Calculated properties

Task: estimate the r2SCAN result for the 193Ir Mössbauer resonance in Ca2RuIr3Ga4 (P-4m2, No. 115).
Answer: mean isomer shift against Ir metal 0.78 mm/s

Q: What does r2SCAN give for the 193Ir Mössbauer spectrum of Ti6CrIr5 (Cmmm)?
A: The mean isomer shift against Ir metal is 1.48 mm/s.

Task: estimate the r2SCAN result for the 193Ir Mössbauer resonance in Ba4ZnIr3O12 (R-3m, No. 166).
Answer: mean isomer shift against Ir metal -0.35 mm/s

Task: estimate the r2SCAN result for the 193Ir Mössbauer resonance in Ba2Ir2Zn3Ga (Cm, No. 8).
Answer: mean isomer shift against Ir metal 0.86 mm/s

Q: What does r2SCAN give for the 193Ir Mössbauer resonance in LaIrIn (P-62m, No. 189)?
A: The mean isomer shift against Ir metal is 1.17 mm/s.

Q: What does r2SCAN give for the 193Ir Mössbauer spectrum of La6Ir3Ge (P21/m)?
A: The mean isomer shift against Ir metal is 3.48 mm/s.

Task: estimate the r2SCAN result for the 193Ir Mössbauer resonance in iridium disulfide (IrS2) (C2/m, No. 12).
Answer: mean isomer shift against Ir metal -0.37 mm/s

Task: estimate the r2SCAN result for the 193Ir Mössbauer spectrum of Ni3Ir7 (C2/m).
Answer: mean isomer shift against Ir metal 0.37 mm/s

Task: estimate the r2SCAN result for the 193Ir Mössbauer resonance in Sc4Ir5Al (P4/mmm, No. 123).
Answer: mean isomer shift against Ir metal 0.70 mm/s

Q: What does r2SCAN give for the 193Ir Mössbauer resonance in NpIr2P2 (P4/nmm, No. 129)?
A: The mean isomer shift against Ir metal is -0.13 mm/s.

Q: What does r2SCAN give for the 193Ir Mössbauer resonance in La2NbIr4Si3 (P-4m2, No. 115)?
A: The mean isomer shift against Ir metal is 0.75 mm/s.

Task: estimate the r2SCAN result for the 193Ir Mössbauer spectrum of MgTi5Ir6 (Immm).
Answer: mean isomer shift against Ir metal 1.18 mm/s

Task: estimate the r2SCAN result for the 193Ir Mössbauer resonance in NiIr5Ga4 (P4/mmm, No. 123).
Answer: mean isomer shift against Ir metal -1.06 mm/s

Q: What does r2SCAN give for the 193Ir Mössbauer resonance in Sc4MgIr5 (P4/mmm, No. 123)?
A: The mean isomer shift against Ir metal is 0.84 mm/s.

Q: What does r2SCAN give for the 193Ir Mössbauer spectrum of La3YIr8 (R3m)?
A: The mean isomer shift against Ir metal is 1.05 mm/s.

Q: What does r2SCAN give for the 193Ir Mössbauer resonance in Ta3V3Ir2 (Pmm2, No. 25)?
A: The mean isomer shift against Ir metal is 1.84 mm/s.

Task: estimate the r2SCAN result for the 193Ir Mössbauer resonance in Ca2Ir4ZnAs3 (P-4m2, No. 115).
Answer: mean isomer shift against Ir metal -0.28 mm/s

Task: estimate the r2SCAN result for the 193Ir Mössbauer resonance in LaIr5 (P6/mmm, No. 191).
Answer: mean isomer shift against Ir metal 0.80 mm/s

Q: What does r2SCAN give for the 193Ir Mössbauer resonance in Ir3GaAl2 (P4/mmm, No. 123)?
A: The mean isomer shift against Ir metal is -0.79 mm/s.

Task: estimate the r2SCAN result for the 193Ir Mössbauer spectrum of TaIr5Ga4 (P4/mmm).
Answer: mean isomer shift against Ir metal -0.66 mm/s

Q: What does r2SCAN give for the 193Ir Mössbauer resonance in BaIr4Ge6 (Fmm2, No. 42)?
A: The mean isomer shift against Ir metal is -0.38 mm/s.

Q: What does r2SCAN give for the 193Ir Mössbauer resonance in Ca2MnIr4Si3 (P-4m2, No. 115)?
A: The mean isomer shift against Ir metal is 0.82 mm/s.

Q: What does r2SCAN give for the 193Ir Mössbauer resonance in La8NiIr5 (I-4, No. 82)?
A: The mean isomer shift against Ir metal is 2.96 mm/s.

Q: What does r2SCAN give for the 193Ir Mössbauer resonance in RuIr5B4 (C2/m, No. 12)?
A: The mean isomer shift against Ir metal is 0.01 mm/s.

Task: estimate the r2SCAN result for the 193Ir Mössbauer resonance in Ti6Ir5Ga (C2/m, No. 12).
Answer: mean isomer shift against Ir metal 1.37 mm/s

Q: What does r2SCAN give for the 193Ir Mössbauer spectrum of Y5Ir4Sn (P4/mmm)?
A: The mean isomer shift against Ir metal is 1.40 mm/s.

Q: What does r2SCAN give for the 193Ir Mössbauer resonance in FeIr5Al4 (P4/mmm, No. 123)?
A: The mean isomer shift against Ir metal is -0.42 mm/s.

Q: What does r2SCAN give for the 193Ir Mössbauer resonance in Ca2HfIr4Ge3 (P-4m2, No. 115)?
A: The mean isomer shift against Ir metal is 0.47 mm/s.

Task: estimate the r2SCAN result for the 193Ir Mössbauer resonance in CrRh12Ir3 (P4/mmm, No. 123).
Answer: mean isomer shift against Ir metal 0.68 mm/s

Task: estimate the r2SCAN result for the 193Ir Mössbauer resonance in Ti2Ir2BiAs (Pm, No. 6).
Answer: mean isomer shift against Ir metal 0.51 mm/s

Q: What does r2SCAN give for the 193Ir Mössbauer resonance in NiIr3Si2 (Pmc2_1, No. 26)?
A: The mean isomer shift against Ir metal is -0.56 mm/s.

Q: What does r2SCAN give for the 193Ir Mössbauer resonance in EuIr2Ga8 (Pbam, No. 55)?
A: The mean isomer shift against Ir metal is -0.29 mm/s.